First-principles data

MACE-MPA-0 (machine-learned potential) run on Co13Ir3 (space group Cmm2, no. 35) finished: cell volume per atom = 11.7 Å³ per atom
WC run on CuNaSe (space group Cmme, no. 67), biaxial ε_∥ = -2%, (001) plane finished: calculated minimum direct band gap = 1.909 eV